DFT results

O vacancy in the vicinity of the a-SiO2/a-HfO2 interface (model no. 2), 5.3 Å into the amorphous SiO2 from interface 1, total charge 0, reaction: Si-Si + a free H atom → Si• + H-Si, or a bridge of H by RPBE (remark: one path at one site in one model; not checked against measurements) -> initial-state energy relative to the neutral site and a free H atom 0.19 eV, energy of the transition state relative to the neutral site alone and a free H atom 0.30 eV, final-state energy relative to the neutral site and a free H atom -1.41 eV